Computed values

| compound | space group | system | functional | remark | result | observed |
|---|---|---|---|---|---|---|
| potassium iron disulfide | C2/c, no. 15 | - | DFT (PBE) | - | magnetic moment per atom 0.00 μB/atom | - |
| TaMo | P4/nmm, no. 129 | - | optB88-vdW | doubtful: it includes the strain energy of another functional's geometry | formation enthalpy -0.14 eV atom⁻¹ | - |
| tungsten silicide | P6/mmm, no. 191 | - | DFT (PBEsol) | - | formation enthalpy 0.24 eV atom⁻¹ | WSi2 (I4/mmm): formation enthalpy = -22.2 kcal/mol (298 K) |
| MgH$_4$ZnO$_4$ | P2/m, no. 10 | - | PBE+D3(BJ) | - | calculated bandgap energy 3.11 eV | - |
| rocksalt vanadium(IV) carbide | Fm$\bar{3}$m, no. 225 | - | PW91 | - | near-Fermi-level density of states (DOS, window half-width ≈ 0.2 eV) 0.550 states/eV per atom; mean magnitude of the group velocity on the Fermi surface 4.751 10⁵ m/s | - |
| CrNbO4 | Imm2 | - | SevenNet-0 (machine-learned potential) | - | lowest q = 0 optical phonon frequency ν$_{opt}$ (minus sign if imaginary) 60.31 cm⁻¹ | - |
| AuAlPt2F12 | P-1 | - | HSE06 hybrid DFT | - | calculated min. direct gap 2.039 eV | - |
| lead zirconate titanate 50/50 | I4mm, no. 107 | - | DFT (PBEsol) | - | a 5.669 Å; length of lattice vector c 8.298 Å; crystal density 8.089 g/cc; ⟨d$_{NN}$⟩ 2.050 Å; shortest Pb–X distance (X any atom) 2.544 Å | - |
| HfVO$_4$ | Cmmm, no. 65 | (001) biaxial strain, ε = +3% | AM05 | - | magnetic moment per atom 0.17 μB/atom | - |
| YSc$_4$AlN$_6$ | Cm, no. 8 | - | DFT (PBEsol) | - | mean atomic volume 11.3 Å^3/atom | - |
| AuFeTe$_2$ | Cm, no. 8 | +3% [100] uniaxial strain | DFT (PBEsol) | - | largest Fe–ligand distance in the first coordination shell 2.555 Å; strain averaged over the two transverse directions -1.261 % | - |
| CrRuCN | R3m, no. 160 | - | DFT (PBE) | - | crystal density 7.650 g/cc; ⟨d$_{NN}$⟩ 1.988 Å; a 3.028 Å; length of lattice vector c 14.69 Å; avg. NN distance at the Ru site (6 neighbors) 2.205 Å | - |